Q: What does r²SCAN shifted to the HSE06 gap give for Bi<sub>2</sub>O<sub>24</sub>P<sub>6</sub>Ti<sub>3</sub> in R3?
A: The onset of direct absorption at 1 per μm is 4.12 eV, the calculated onset above band gap is 0.02 eV, the onset of direct absorption at 10 per μm is 4.45 eV, the direct absorption at 589 nm is 0.00 per μm and the efficiency of an ideal solar cell 0.5 μm thick by direct absorption is 0.0 %.

Task: estimate the r2SCAN result for SrAu5In2 in Immm.
Answer: interband ε2 (0.5 eV) 93, interband ε2 (0.75 eV) 61, interband ε2 (1 eV) 35, interband ε2 (1.25 eV) 29, interband ε2 (1.5 eV) 23 and interband ε2 (2 eV) 17

Task: estimate the r²SCAN+U result for Co2(SO4)3 in Pbcn.
Answer: electron mass (along c) 7.9 m_e and electron mass (along a) 9.8 m_e

Task: estimate the r2SCAN result for CSV<sub>2</sub> in R-3m.
Answer: states at the Fermi level 0.43 per eV per atom